Computed values

According to DFT-PBEsol, LiSbOSe (R3m) has a ρ of 5.490 g/cm³, an average nearest-neighbour interatomic distance of 2.470 Å, an a-axis lattice constant of 3.654 Å, a unit-cell edge length c of 17.56 Å and a mean distance d_avg of the 6 nearest atoms from the Se site of 2.739 Å.

According to DFT-r2SCAN, MgZnSc4O8 (F-43m, cubic) (+2.4% strain applied along the [001] axis) has a ρ of 3.901 g/cm³, an average nearest-neighbour interatomic distance of 2.056 Å, a shortest Sc–neighbor distance in the first coordination shell of 2.109 Å, a longest Sc–neighbour distance in the first coordination sphere of 2.143 Å and an average transverse strain of -0.770 %.

According to DFT-PBEsol, ZrMo3Si4 (Pmm2, orthorhombic) has a ρ of 6.688 g/cm³, an average nearest-neighbour interatomic distance of 2.543 Å, an a-axis lattice constant of 3.104 Å, a unit-cell parameter b of 7.692 Å, a unit-cell edge length c of 5.111 Å and a mean distance d_avg of the 10 nearest atoms from the Mo site of 2.737 Å.

According to DFT-PBEsol, CoCuAl (I4mm) has a ρ of 7.174 g/cm³, an average nearest-neighbour interatomic distance of 2.430 Å, an a-axis lattice constant of 2.837 Å, a unit-cell edge length c of 8.595 Å and a mean distance d_avg of the 14 nearest atoms from the Cu site of 2.639 Å.